DFT results

loss of F⁺ from gas-phase FeF2(CO)4⁺ leaving neutral FeF(CO)4 by ωB97M-V//ωB97X-D3(BJ) (remark: not checked against measurements; the double hybrid and the other functionals disagree; a ground state's spin is unsure) → dissociation energy at 0 K 12.59 eV
gas-phase dissociation GeCp(OH)⁻ (rearranged) → GeCp⁻ (rearranged) + OH by ωB97M-V//ωB97X-D3(BJ) (remark: not checked against measurements) → dissociation energy at 0 K 4.02 eV
gas-phase dissociation NiH(dmap)⁻ → NiH⁻ + dmap, dmap: 1-dimethylamino-2-propoxo by ωB97M-V//ωB97X-D3(BJ) (remark: not checked against measurements; a ground state's spin is unsure) → dissociation energy at 0 K 4.12 eV
CO⁺ formation by elimination of neutral Ir(NO) from gas-phase Ir(CO)(NO)⁺ by ωB97M-V//ωB97X-D3(BJ) (remark: not checked against measurements; unsure, as CCSD(T) disagrees; the double hybrid and the other functionals disagree) → dissociation energy at 0 K 8.17 eV
rearranged MoH2F3⁺ → MoHF3⁺ + H (gas phase) by ωB97M-V//ωB97X-D3(BJ) (remark: not checked against measurements) → dissociation energy at 0 K 2.51 eV
removal of one neutral oxygen atom from VOF3⁺ in vacuum to leave VF3⁺ by ωB97M-V//ωB97X-D3(BJ) (remark: not checked against measurements; unsure, as CCSD(T) disagrees) → dissociation energy at 0 K 2.38 eV
the gas-phase dissociation MoH2Cl⁻ → MoHCl⁻ + H by ωB97M-V//ωB97X-D3(BJ) (remark: not checked against measurements) → dissociation energy at 0 K 2.67 eV
the gas-phase dissociation MoCp(CO)(NO)⁺ → MoCp(NO) + CO⁺ by ωB97M-V//ωB97X-D3(BJ) (remark: not checked against measurements; the double hybrid and the other functionals disagree; a ground state's spin is unsure; spin-contaminated) → dissociation energy at 0 K 9.20 eV
gas-phase dissociation CHF2OCH3⁺ → CHF2O⁺ (rearranged) + CH3, parent molecule: difluoromethyl methyl ether by ωB97M-V//ωB97X-D3(BJ) (remark: not checked against measurements) → dissociation energy at 0 K 0.24 eV
anion dissociation (RhCl2⁻ → RhCl + Cl⁻, gas phase) by ωB97M-V//ωB97X-D3(BJ) (remark: not checked against measurements) → dissociation energy at 0 K 2.86 eV
gas-phase dissociation Hf(OiPr)4⁺ → Hf(OiPr)3 + OiPr⁺ (rearranged) by ωB97M-V//ωB97X-D3(BJ) (remark: not checked against measurements) → dissociation energy at 0 K 2.09 eV
gas-phase dissociation SiH2(nPr)⁻ → SiH(nPr)⁻ + H by ωB97M-V//ωB97X-D3(BJ) (remark: not checked against measurements) → dissociation energy at 0 K 3.38 eV